We ran r2SCAN+D3(BJ) on a Sb-for-Te substitution (site 2 of 2) in ordered PtS0.5SeTe0.5 [Pm, no. 6] (substituted fraction x = 1/4) and found that its lattice constant a is 5.083 Å, its lattice constant b is 3.772 Å, its lattice constant c is 13.09 Å, its mean distance from the doped site to its 3 nearest neighbours is 2.646 Å and its change in volume per atom is -1.959 %.
When VZrCN [R-3m, no. 166] is calculated with r2SCAN meta-GGA, the lattice constant a is 3.113 Å, the lattice constant c is 30.40 Å, the density is 6.566 g/cm³, the mean distance to the nearest neighbour is 2.172 Å and the shortest distance between two atoms is 2.104 Å.